Simulation summary

When a freestanding (001)-oriented Hf0.5Zr0.5O2 thin film 6 cation layers thick, cut from the ferroelectric orthorhombic Pca2_1 phase (polar axis c, Hf and Zr in alternate planes, with 1 × (NH2⁻ added on the positive face and H⁺ added on the negative face) per 26 Å² cell) is calculated with PBEsol on r²SCAN+rVV10 geometries (remark: not checked against measurements; rough, as the bare film leaves this phase), the energy change from the bare film (per pair of charges put on the faces, taking up NH3, negative if favorable) is -0.626 eV.